With MACE-MPA-0 (machine-learned potential), we obtain for monoclinic Bi2Si2O7 (C2/m) (remark: without LO-TO splitting) a highest Γ-point phonon frequency of 1017 1/cm. Calculations on Sc2AuIn8 (P4/mmm) with MACE-MPA-0 (machine-learned potential) (remark: without LO-TO splitting) yield a highest Γ-point phonon frequency of 162 1/cm. Calculations on trigonal Ce2NOCl (P3m1) with SevenNet-l3i5 (machine-learned potential) (remark: without LO-TO splitting) yield a highest Γ-point phonon frequency of 394 1/cm. With PET-OMAD-S (machine-learned potential), we obtain for Ga6O (R-3m) (remark: without LO-TO splitting) a highest Γ-point phonon frequency of 544 1/cm. Calculations on trigonal GaAuSSe (P3m1) with rev-vdW-DF2 (remark: without LO-TO splitting) yield a highest Γ-point phonon frequency of 290 1/cm. Calculations on tetragonal RuMo3V4 (P4/mmm) with PET-OMat-S (machine-learned potential) (remark: without LO-TO splitting) yield a highest Γ-point phonon frequency of 313 1/cm. With DFT-PBEsol, we obtain for Nb4FeCu3 (P4/mmm) (remark: without LO-TO splitting) a highest Γ-point phonon frequency of 228 1/cm. With SevenNet-0 (machine-learned potential), we obtain for orthorhombic Nb6ZrHfN8 (Fmmm) (remark: without LO-TO splitting) a highest Γ-point phonon frequency of 573 1/cm. With DFT-PBEsol, we obtain for tetragonal PbPt5Ge (P4/mmm) (remark: without LO-TO splitting) a highest Γ-point phonon frequency of 248 1/cm. Calculations on B2 PuSe with optB86b-vdW (remark: without LO-TO splitting) yield a highest Γ-point phonon frequency of 120 1/cm. Calculations on monoclinic Ga2Al2S5Se (C2) with DFT-PBEsol (remark: without LO-TO splitting) yield a highest Γ-point phonon frequency of 395 1/cm. With PET-OMat-S (machine-learned potential), we obtain for Zn2CrAl3O8 (R-3m) (remark: without LO-TO splitting) a highest Γ-point phonon frequency of 710 1/cm.